a-SiO₂ with an OH site density of 4.1 sites/nm², reaction [C7H5O2]* + MoCl5 → Cl* + [C7H5O2]MoCl4 at a full inhibitor layer of benzoic acid (bound by PhCOOH + OH* → C7H5O2* + H2O; 3.4 per nm²), 1.45 nm² surface unit cell, gas-phase pressure of 10 Pa by transition-state theory on r2SCAN+rVV10 (remark: not checked against measurements; one patch of a glass that a learned potential made; the slab has a lower form; with estimated vibrations) -> log10 of the rate coefficient for desorption of the gaseous product in s⁻¹ at 400 °C 11.9, log10 of the reactive sticking probability at 400 °C -16.2
a-HfO₂ with an OH site density of 6.7 sites/nm², reaction C8H17S* + H* → OctSH at a full inhibitor layer of 1-octanethiol (bound by OctSH + OH* → C8H17S* + H2O; 4.2 per nm²), surface cell area 1.19 nm² by transition-state theory on r2SCAN+rVV10 (remark: this method missed its lab check on layers' densities and losses; one patch of a glass that a learned potential made) -> log10 of the rate coefficient for desorption of the gaseous product in s⁻¹ at 250 °C 6.7
hydroxylated m-ZrO₂(-111), bridging OH coverage 4.5 nm⁻², reaction O-H* + HfCl4 → O-HfCl3* + HCl at a full inhibitor layer of acetic acid (bound by AcOH + OH* → C2H3O2* + H2O; 4.5 per nm²), less one molecule per cell,, 1.33 nm² surface unit cell, gas-phase pressure of 10 Pa by transition-state theory on r2SCAN+rVV10 (remark: not checked against measurements; with estimated vibrations) -> log10 of the rate coefficient for desorption of the gaseous product in s⁻¹ at 250 °C 9.0, log10 of the reactive sticking probability at 250 °C 0.0